Simulation summary

r2SCAN run on monoclinic Li2HoYTe4 in P2/m (remark: 4f levels left out) finished: calculated energy band gap = 0.81 eV
r2SCAN run on Mg4Cd4Se3S5 in P-4m2, (201) surface (remark: may be polar) finished: specific surface energy = 0.56 J/m2
HSE06 run on monoclinic TmCuW2O8 in P2/c (remark: 4f levels left out) finished: calculated energy band gap = 2.40 eV
r²SCAN+rVV10 run on rhombohedral Pb21CoV6O28(PO4)7 in R3 finished: enthalpy of formation = -2.02 eV per atom
r²SCAN+rVV10 run on orthorhombic CoNiZnGa5 in Pmn2_1 finished: mass density = 7.34 g/cm3, energy relative to the most stable decomposition products = 33 meV/atom, atomisation energy per atom = 3.55 eV per atom, D(EF) = 0.20 per eV per atom
r2SCAN run on monoclinic LuThSi2 in C2/c, (001) surface (remark: on (001)) finished: N2 dissociation barrier starting from the gas-phase molecule at the r2SCAN level = 0.00 eV
r2SCAN run on hexagonal Li6Zn4Si3O13 in P6_3, (21-30) surface finished: specific surface energy = 0.95 J/m2
the study of a defect in HSE06 (with r²SCAN+rVV10's lattice and size correction) run on Sr2Bi2W3SiO16 in P-4, F on O's site finished: impurity donor depth below the bottom of the conduction band with the HSE06 hybrid functional = 0.73 eV, deepest defect level from the nearest band edge (HSE06) = 0.73 eV
HSE06 run on Ni7Ga2O10 in P-1 finished: calculated energy band gap = 3.91 eV
r2SCAN run on rhombohedral RbHf2TiN4 in R3m finished: magnetic moment per atom = 0.00 μB/atom
r2SCAN run on cubic Ca3SnS4 in Pm-3m finished: calculated energy band gap = 0.19 eV
PBEsol run on K3Li5Bi2 in P-3m1 finished: volume per atom = 33.6 Å³ per atom